Computed values

transition-state theory on optB88-vdW//r2SCAN+rVV10 gives the reaction Hf(OiPr)4 → Hf(OiPr)3* + OiPr* (Hf(OiPr)4 = tetraisopropoxohafnium) on pristine Ru(0001) (1.57 nm² periodic slab, gas held at 10 Pa) (remark: r2SCAN+rVV10 missed its lab check on sticking probabilities; the product can fall back, so it assumes a further step that takes 1 s; the saddle may be that of another motion) a log10 of net reaction events per site per second at 150 °C, disregarding competing reactions of 0.1, a log10 of net reaction events per site per second at 250 °C, disregarding competing reactions of 0.4, a log10 of net reaction events per site per second at 350 °C, disregarding competing reactions of 0.5 and a log10 of net reaction events per site per second at 450 °C, disregarding competing reactions of 0.6. HSE06 on r2SCAN geometries predicts that an O atom (bonded to 3 Ga; 2.44 Å from the defect) at an O vacancy holding one H (charge +1; as H on metal; the missing O was bonded to 3 Ga; nearest metals Ga at 2.0 Å, Ga at 2.2 Å, Ga at 2.7 Å, Ga at 3.0 Å and Ga at 3.3 Å) in amorphous In-Ga oxide (In:Ga = 1:5) (remark: such values missed their lab check; a learned potential made the glass; includes a lasting rearrangement of the glass) has a ¹⁷O C_Q of 5.47 MHz. HISS predicts that an N dangling bond (back-bonded to two Si atoms) with added H near the Si2N2O/Si(001) interface (3.2 Å into the a-Si2N2O from interface 2) (remark: one site in one model; a lower structure may be missing; not checked against measurements) has an energy released on binding a free H atom, with the defect in charge state 0 both before and after of 5.22 eV, a dissociation energy to release a free H atom with the Fermi level at the VBM of Si (positive if bound) of 5.22 eV, a dissociation energy to release a free H atom with the Fermi level at midgap of Si (positive if bound) of 4.67 eV and a binding energy referenced to a single H atom in vacuum (n-type limit with E_F at the Si CBM, positive for exothermic binding) of 3.97 eV. transition-state theory on r2SCAN+rVV10 (no better than guessing on published processes) predicts that the initial uptake of MoCl5 after the inhibitor thiophene (100 Pa; a layer with a one-molecule gap in each cell wherever it stays) on pristine TiN(100) against an amorphous SiO2 surface carrying 4.1 OH groups per nm² (precursor pressure of 10 Pa) (remark: this method missed its lab check on sticking probabilities; first steps on ideal surfaces, not a film's selectivity; one patch of a glass that a learned potential made; the slab has a lower form; this approach missed its lab check on selectivity; uptake on SiO2 may be too low; uptake on TiN(100) is rough) has a log₁₀ of the uptake selectivity ratio, TiN(100) over SiO2, at 250 °C of 1.0, a log₁₀ of the uptake selectivity ratio, TiN(100) over SiO2, at 400 °C of 1.8 and a log₁₀ of the uptake selectivity ratio, TiN(100) over SiO2, at 550 °C of 2.2. r2SCAN+rVV10 predicts that a slab of Pca2_1 ZrO2(111) in contact on both sides with the (111) surface of short-circuited nickel electrodes (6 cation planes thick, fcc Ni strained to fit the film, abrupt single-domain model, polarization counted from cubic fluorite, at the interface that the polarization points away from) (remark: not checked against measurements) has an interfacial separation (outermost film cations to first electrode plane) of 2.72 Å, a buckling of the first electrode layer of 0.37 Å, a Bader charge per unit area of the electrode half nearer the interface of 1.45 e/nm², a mean magnetic moment in the electrode's first plane of 0.75 μB, a mean Bader charge on the outermost oxygen atoms of the film of -1.27 e and a height of the film's outermost O atom relative to its last cation plane of 1.28 Å. DFT (PBEsol) predicts that ScPdZn (space group Cmcm, #63) (r2SCAN-relaxed structure, a < c < b) has an average Fermi velocity of 5.57 ×10⁵ m/s. r2SCAN+rVV10 predicts that the reaction Cl(surface) + HF(g) → F(surface) + HCl(g) on Si0.5Ge0.5(100)-2×1 with one Cl per dimer atom, post-replacement of 0.8 Cl/nm² with F (surface unit cell of 1.23 nm²) (remark: this method missed its lab check on metals; one random arrangement of the alloy) has an avg. reaction energy, zero to current coverage of -0.17 eV. hybrid DFT (HSE06) predicts that a hafnium–oxygen divacancy (v_Hf–v_O) in HfO2 (space group Pca21, #29) (charge -3, spin 1/2, on the O site with 3 Hf at a mean 2.10 Å, about C1 symmetry, nucleus: O with 4 Hf at 2.07 to 2.25 Å, 5.41 Å from the atom with the most spin) (remark: the electron may be partly the host's own) has a ¹⁷O A-tensor eigenvalue of smallest magnitude of -13.9 MHz, a ¹⁷O principal hyperfine coupling constant (middle by magnitude) of -14.0 MHz, a ¹⁷O A-tensor eigenvalue of largest magnitude of -19.8 MHz and a core contribution to the ¹⁷O Fermi contact term of 1.24 MHz. ωB97M-V//ωB97X-D3(BJ) gives the gas-phase dissociation PtCp(OH)⁻ (rearranged) → PtCp⁻ + OH (remark: not checked against measurements) a dissociation energy D_0 of 4.00 eV. r2SCAN on r2SCAN+rVV10 geometries gives an N atom (in C12H33N4Ti; bonded to 2 C and Ti; N-C 1.45 to 1.46 Å, N-Ti 1.98 Å) of reacted Ti(NEtMe)4 (turned into C12H33N4Ti (with H from the slab, on O)) on α-cristobalite SiO2(101) with 4.9 Q³ silanols/nm² (θ = 0.61 nm⁻²) (remark: other products may be lower) a ground-state Bader charge of N of -1.21 e, a Bader charge of N with the core hole (hole charge included) of -1.18 e and an increase in the adsorbate's Bader electron population with the core hole (an overestimate of the charge transfer) of 0.13. RPBE//rev-vdW-DF2 predicts that the SiHCH3* → SiCH3* + H* step on the Ni-terminated δ-Ni2Si(100) slab (axes b < a < c) (remark: not checked against measurements) has an energy of reaction with all species adsorbed separately of -0.04 eV. transition-state theory on rev-vdW-DF2//r2SCAN+rVV10 gives the reaction MoCl5 → MoCl4* + Cl* at a full inhibitor layer of pyridine (bound by pyridine → C5H4N* + ½ H2; 4.5 per nm²) on clean TiN(100) surface (1.78 nm² periodic slab, gas held at 10 Pa) (remark: not checked against measurements; each molecule is taken to wait as the bound ion; from a constrained structure, not a true saddle; its electronic state is in doubt; the adsorbed precursor is ionized, so this holds only at about one per cell; the product can fall back, so it assumes a further step that takes 1 s; the top may be a constrained point on the way into the layer; with estimated vibrations) a log10 of net reaction events per site per second at 250 °C, disregarding competing reactions of -2.5, a log10 of net reaction events per site per second at 400 °C, disregarding competing reactions of -2.5 and a log10 of net reaction events per site per second at 550 °C, disregarding competing reactions of -4.0. DFT (r2SCAN) predicts that an O atom (neighbours Zn at 1.97 Å (which has 4 O), In at 2.15 Å (6 O), In at 2.17 Å (6 O); H at 2.26 Å; 2.26 Å from the defect) at interstitial H (charge 0; as H on metal; nearest metals Zn at 1.7 Å, In at 2.5 Å, Zn at 3.1 Å, In at 3.1 Å and In at 3.3 Å) in a-In–Ga–Zn–O with cation ratio In:Ga:Zn = 5:1:6 (remark: a learned potential made the glass; the structure isn't a minimum in HSE06; this form is never the stable one in HSE06) has a site-projected s spin magnetisation (PAW sphere) of 0.007 electrons and a spin-up minus spin-down p occupancy of the atom's PAW sphere of 0.205 electrons. scalar-relativistic PBE0 predicts that an isolated neutral Fe–Mo atom pair (lowest state found, classical two-body scattering using the repulsive portion of V(R), COM collision energy) (remark: not checked against measurements) has a transport cross-section σ_tr at E = 100 eV of 3.53 Å², a transport cross-section σ_tr at E = 300 eV of 2.32 Å², a transport cross-section σ_tr at E = 1000 eV of 1.35 Å² and a transport cross-section σ_tr at E = 3000 eV of 0.714 Å². HSE06 ΔSCF on r2SCAN+rVV10 geometries gives a surface O atom (bonded to Ge, and to Si of the adsorbate; level with the adsorbate-free surface's top heavy atom) beside the adsorbed product of the step O-H* + SiMe3(NMe2) → O-SiMe3* + HNMe2 on dimerized Ge(100) (2×1) fully covered by OH/H pairs, one per dimer, with the OH groups in line along one side of the row (θ = 0.78 nm⁻²) (remark: its lab check passed, but had no case like this; the product may have lower forms) an O 1s binding energy (referenced to the vacuum level of the adsorbate-free surface, calibrated to one measured line) of 535.24 eV. DD-PBE0 gives H interstitial in an amorphous In-Ga mixed oxide (In:Ga = 1:1 by moles of metal) (remark: a learned potential made the glass; not checked against measurements; some of its traps are shallow in r2SCAN, and may ionise in a larger cell) a standard deviation of the (+1/-1) charge transition level over sites of 0.17 eV and a standard deviation over sites of the transition level ε(+1/-1), including any exothermic hop at each charge of 0.17 eV.